Simulation summary

Al5GaP6 (space group P31m) / HSE06+D3(BJ) (remark: doubtful: it includes the strain energy of another functional's geometry) / energy of mixing from GaP and AlP in the P63mc structure 1.619 meV/atom
C54 TiGe2 (space group Fddd), (100) surface, 3.7 Å film / PET-OMat-S (machine-learned potential) / surface energy 1.34 J/m²
VTiO₄ (space group Cmmm), (010) face, 6.4 Å thin film / r²SCAN / largest spin moment on one atom 0.779 μB
AlAgSSe (space group R3m), zinc substituting for aluminum, with 14.3% zinc and +3% equibiaxial strain parallel to (0001) in the ordered crystal's frame / GGA-PBE / lattice constant a 4.208 Å / lattice constant c 19.61 Å / mean distance from the doped site to its nearest neighbour 2.247 Å / change in volume per atom 0.172 %
Ga2AsSb (space group P3m1), neutral Sb-on-Ga antisite (next to 1 As and 3 Sb), 36-atom cell / LDA / largest spin moment on one atom 0.000 μB
TiTaTe4 (space group P-3m1) / rev-vdW-DF2 / lattice constant a 3.712 Å / lattice constant c 13.36 Å
IrMo (space group R3̄m), (101̄0) face, 6.3 Å thin film / GGA-PBEsol / mean distance to the nearest neighbour 2.628 Å / distance between the film's outermost nuclei 5.255 Å / shortest distance between two atoms 2.599 Å
SnSi₂CGe₂ (space group Imm2), (100) face, 7.7 Å thin film / GGA-PBE / mean distance to the nearest neighbour 2.098 Å / distance between the film's outermost nuclei 6.568 Å / shortest distance between two atoms 1.786 Å